* a-SiO2 with an OH site density of 4.1 sites/nm², reaction O-H* + HfCl4 → O-HfCl3* + HCl at a full inhibitor layer of butanoic acid (bound by nPrCOOH + OH* → C4H7O2* + H2O; 3.4 per nm²), 1.45 nm² supercell, gas pressure 10 Pa: transition-state theory on rev-vdW-DF2//r²SCAN+rVV10 (remark: not checked against measurements; from a constrained structure, not a true saddle; one patch of a glass that a learned potential made; the slab has a lower form; with estimated vibrations) log10 of the forward rate constant from the adsorbed state (s⁻¹) at 250 °C -5.9
* SiGe (F-43m) with 6.25% of the Si atoms replaced by P (1.5×10²¹ cm⁻³), ordered alloy, neutral dopants in a periodic supercell, undoped r2SCAN lattice parameters, without SOC: HSE06 on r²SCAN geometries (remark: not checked against measurements) no. of mobile electrons per dopant atom 1, theoretical band gap E_g of the undoped host 1.091 eV
* gas-phase reaction B(SMe)3 → B(SMe)2 + SMe: ωB97M-V//PBE0-D3(BJ) (remark: not checked against measurements) enthalpy of bond dissociation at 298 K 416.6 kJ/mol, Gibbs free energy of reaction at 298 K and 1 bar 358 kJ/mol, Gibbs free energy of reaction at 500 K and 1 bar 319 kJ/mol, Gibbs free energy of reaction at 700 K and 1 bar 280 kJ/mol
* hexagonal ruthenium (Ru) (space group No. 194), O interstitial, most stable position, O coordination: 4 Ru, O source: O2(g): r²SCAN+rVV10 on rescaled r²SCAN geometries (remark: the same calculation in r2SCAN missed its lab check on heats of solution) dissolution energy neglecting zero-point vibrations 1.12 eV, solution energy including r2SCAN zero-point energy 1.19 eV
* amorphous Al2O3 with 7.2 OH per nm², carrying the product of O-H* + MoOCl4 → O-MoOCl3* + HCl, reaction MoOCl3* + H2 → MoHOCl2* + HCl, 1.11 nm² cell: r²SCAN+rVV10 (remark: one patch of a glass that a learned potential made; the slab has a lower form) d_Mo-H (new bond, product state) 1.69 Å
* polar dissociation of an isolated GeFBr2 molecule to GeFBr⁺ and Br⁻ by electron impact: CCSD(T)//ωB97X-D3(BJ) (remark: not checked against measurements) thermochemical onset at 0 K 8.40 eV
* gas-phase reaction Co(OAc)3 → Co(OAc)2 + OAc: a collision-limit estimate on ωB97M-V//PBE0-D3(BJ) (remark: not checked against measurements; the functionals disagree widely) log10 of an upper bound on the high-pressure rate constant in s⁻¹ at 200 °C -2.4, log10 of an upper bound on the high-pressure rate constant in s⁻¹ at 300 °C 1.8, log10 of an upper bound on the high-pressure rate constant in s⁻¹ at 400 °C 4.7
* monoclinic ordered In0.125Al0.875N (space group No. 8), Cr atom occupying an In lattice site, alloy with ordered site occupancies: DD-RSH-CAM shortest Cr–N bond length, q = +1 1.85 Å, off-center displacement of Cr (charge state +1) 0.03 Å, shortest Cr–N bond length, q = 0 1.94 Å, off-center displacement of Cr (charge state 0) 0.05 Å, shortest Cr–N bond length, q = -1 2.04 Å, off-center displacement of Cr (charge state -1) 0.04 Å
* 3C-SiC:Te (F-43m, [Te] = 3.0×10²¹ cm⁻³, 6.25% of C sites), neutral dopants in a periodic supercell, undoped r2SCAN lattice parameters, without SOC: r2SCAN (remark: not checked against measurements) E_F relative to the CB edge (undoped host, rigid bands, equal number of added electrons) 1.404 eV, N(E_F) of the undoped host with rigid bands filled to the same electron concentration 8.1e+21 per eV per cm³
* cubic molybdenum (Mo) (space group No. 229), Si substituting for Mo at a ⟨100⟩ edge dislocation, slip vector ⟨100⟩ on (011), line sense along ⟨011⟩, one defect per 8.9 Å of dislocation length: PBEsol nearest-neighbor distance of Si at the dislocation core 2.49 Å, Löwdin Q(Si), core site -0.32 e, lowest-energy site to core center distance 1.7 Å, excess Voronoi volume of its most stable site in the clean dislocation core -6.2 %
* gaseous GeBrI2, name: bromodiiodogermyl radical: ωB97X-D3(BJ) harm. freq. (mode 1/6, ascending) 63 cm^-1, harm. freq. (mode 2/6, ascending) 74 cm^-1, harm. freq. (mode 3/6, ascending) 101 cm^-1, harm. freq. (mode 4/6, ascending) 223 cm^-1, harm. freq. (mode 5/6, ascending) 286 cm^-1, harm. freq. (mode 6/6, ascending) 318 cm^-1
* Sc + Bi system (two neutral atoms in free space), lowest-energy state found, classical scattering from the repulsive branch, as a function of c.m. collision energy: scalar-relativistic MP2 (remark: not checked against measurements) MTCS at 100 eV 5.16 Å², MTCS at 300 eV 3.11 Å², MTCS at 1000 eV 1.65 Å², MTCS at 3000 eV 0.864 Å²